Computed values

With r2SCAN meta-GGA, we obtain for oxygen vacancy near the a-La2O3/a-SiO2 interface (3.3 Å into the amorphous SiO2 from interface 2, at a site bonded to 2 Si) (remark: one site in one model; a nearby site is lower; a lower state of another sort isn't counted; the same calculation in HSE06 missed its lab check) a trap energy E_T − E_V for the +2/0 transition, with respect to the a-La2O3 valence band of 0.43 eV.

With HISS, we obtain for an O vacancy near the interface of amorphous La2O3 on amorphous HfO2 (5.4 Å into the amorphous HfO2 from interface 1, at a site bonded to 3 Hf) (remark: one site in one model; the glass itself may hold the carrier; not converged with the cell's size; a lower structure may be missing; the same calculation in HSE06 missed its lab check) a trap energy E_T − E_V for the +2/0 transition, with respect to the a-La2O3 valence band of 4.40 eV.